1. YScIn2N4 (R-3m), at 15 gigapascals: DFT-HSE06 calculated band gap 3.14 eV
2. Ba2MnTeO6 (Fm-3m): HSE12s (remark: not the ground state) calculated band gap 3.17 eV